{"compound": "WTi3Se2Te6", "space_group": "P3m1", "system": "on the lattice of WMo3Se2Te6", "method": "DFT (LDA)", "N(E) within ~0.4 eV of E_F [states/eV per atom]": 0.726}
{"compound": "KEuHfMoO6", "space_group": "F-43m", "method": "DFT-PBEsol", "maximum local spin moment [μB]": 6.681}
{"compound": "GeSi2N4", "space_group": "Cc", "system": "ε_biax = +1% in the (010) plane, all other strains zero", "method": "DFT-PBE", "E_strained − E_unstrained [meV per atom]": 3.127, "mean in-plane stress (negative in compression) [GPa]": 5.413}
{"compound": "3C-SiC", "space_group": "F-43m", "system": "under uniaxial strain of +1.5% in the [110] direction", "method": "PET-MAD-S 1.6+D3(BJ) (machine-learned potential)", "E_strained − E_unstrained [meV per atom]": 2.895, "axial stress under uniaxial loading (tensile positive) [GPa]": 6.096}
{"compound": "ZrO2", "space_group": "P42/nmc", "system": "-2.25% strain along the [110] axis, no transverse cell relaxation", "method": "PET-MAD-S 1.6 (machine-learned potential)", "E_strained − E_unstrained [meV per atom]": 8.230, "axial stress under uniaxial loading (tensile positive) [GPa]": -10.62}
{"compound": "Sn2GeSiO8", "space_group": "Cmm2", "method": "HSEsol", "calculated E_g [eV]": 3.31}
{"compound": "NaPF6", "space_group": "R-3", "method": "DFT-PBEsol", "remark": "doubtful", "lattice constant a [Å]": 5.169}
{"compound": "Ga2AlPAs2", "space_group": "I-4m2", "system": "-3.6% (100) biaxial strain", "method": "r²SCAN+D3(BJ)", "electron effective mass m* [m_e]": 0.34}
{"compound": "YTaIBr7", "space_group": "P1", "method": "optB88-vdW", "formation energy [eV per atom]": -1.66}
{"compound": "Ca2AsH", "space_group": "P-6m2", "system": "6 GPa", "method": "LAK", "direction-averaged hole mass m_h (harmonic mean) [m_e]": 1.116}
{"compound": "FeNiO2", "space_group": "C2/m", "system": "under uniaxial strain of -1.5% in the [010] direction", "method": "DFT-PBEsol", "maximum local spin moment [μB]": 3.293, "E_strained − E_unstrained [meV per atom]": 0.706, "axial stress under uniaxial loading (tensile positive) [GPa]": -1.980}
{"compound": "Sr2TiSnO6", "space_group": "P4/m", "method": "DFT-PBE", "direction-averaged hole mass m_h (harmonic mean) [m_e]": 1.143}